First-principles data

Q: What does hybrid DFT (HSE06) give for fluorite cerium dioxide (uniaxial strain ε = +1.6% along [110])?
A: The calculated band gap is 3.47 eV.
Measurements on unstrained CeO2 (Fm-3m) find a band gap of 3.2 eV (approximate value).

Q: What does DFT (PBEsol) give for KLaSeTe (R3m, rhombohedral)?
A: The B0 is 30 GPa.

Task: estimate the G0W0+BSE result for Ca3Sc2O6 (I4/mmm, tetragonal) (pressure: 6 GPa).
Answer: Eb (lowest direct exciton) 0.724 eV and n_BSE(589 nm) 1.964

Q: What does DFT (r2SCAN) give for Y2LuInO (P4/mmm, tetragonal) (pressure: 15 GPa)?
A: The atomic volume is 18.6 Å³/atom.

Q: What does AFQMC give for BiGaO3 (Cm, monoclinic)?
A: The E_coh per atom is 4.455 eV per atom.

Q: What does DFT (r2SCAN) give for gamma-molybdenum monocarbide (biaxial ε∥ = +1%, (0001) plane)?
A: The lowest optical-branch frequency at the BZ center (negative for an imaginary mode) is 506.4 cm⁻¹.

Task: estimate the DFT (PBEsol) result for bismuth indate (R3c, rhombohedral).
Answer: calculated band gap 3.03 eV

Q: What does HSE12s give for SrRh2SiAs (I4mm, tetragonal)?
A: The atomic volume is 18.0 Å³/atom.